We ran DFT (r2SCAN) on hexagonal calcium magnesium zinc silicide (CaMgZn₂Si₂) (P6̄m2) and found that its lowest principal value of ρe-ph at room temperature from the r2SCAN functional is 42.06 uOhm cm, its resistivity anisotropy ρ_max/ρ_min (r2SCAN) is 1.74, its phonon contribution to the resistivity at 77 K (Ziman formula, r2SCAN meta-GGA) is 9.53 uOhm cm, its r2SCAN relative temperature coefficient of the electron-phonon resistivity, d(ln ρ)/dT, at room temperature is 0.367 % per K, its electron transport lifetime τtr at room temperature (Drude model, r2SCAN) is 8.8 fs and its unscreened plasma frequency ωp from the r²SCAN functional is 3.08 eV. When BaMg2Si2 (I4/mmm) is calculated with DFT (r2SCAN), the lowest principal value of ρe-ph at room temperature from the r2SCAN functional is 59.73 uOhm cm, the resistivity anisotropy ρ_max/ρ_min (r2SCAN) is 1.33, the phonon contribution to the resistivity at 77 K (Ziman formula, r2SCAN meta-GGA) is 8.97 uOhm cm, the r2SCAN relative temperature coefficient of the electron-phonon resistivity, d(ln ρ)/dT, at room temperature is 0.373 % per K, the electron transport lifetime τtr at room temperature (Drude model, r2SCAN) is 19.6 fs and the unscreened plasma frequency ωp from the r²SCAN functional is 1.96 eV.